Computed values

With LAK on r2SCAN geometries, we obtain for an O atom (bonded to 3 In at 2.08 to 2.26 Å) in amorphous InGaZnO4 with a low mass density of 5.24 g cm⁻³ (quenched sample no. 5, free of defects) (remark: such values missed their lab check; a learned potential made the glass) an oxygen-17 quadrupolar coupling C_Q of -1.92 MHz.